triclinic Sn15MoGe16Si31Br (space group No. 1) / r2SCAN / calculated band gap 0.39 eV
monoclinic ZrCdCu2O4 (space group No. 13) / HSE06 / calculated band gap 2.79 eV
hexagonal ZnNi4Y (space group No. 180) / r2SCAN / calculated band gap 0.00 eV
orthorhombic Sn7PbTe8 (space group No. 47) / r2SCAN+rVV10 (remark: without spin-orbit coupling) / calculated band gap 0.08 eV
hexagonal ordered GaTe0.75Se0.25 (space group No. 194) / r2SCAN+rVV10 / calculated band gap 0.66 eV
orthorhombic Al2LaN3 (space group No. 36) / r2SCAN / calculated band gap 2.15 eV
rhombohedral Ti32GaO16 (space group No. 160) / r2SCAN / calculated band gap 0.00 eV
orthorhombic BiBaO3 (space group No. 58) / r2SCAN / calculated band gap 0.59 eV
tetragonal Ga2ZnGeAs4 (space group No. 82) / r2SCAN / calculated band gap 0.49 eV
tetragonal Al2BaSi3S10 (space group No. 124) / r2SCAN+rVV10 / calculated band gap 3.29 eV
tetragonal In2CsTe4 (space group No. 97) / r2SCAN+rVV10 / calculated band gap 0.00 eV
tetragonal ordered Mg0.8Cd0.2S (space group No. 119) / HSE06 / calculated band gap 3.74 eV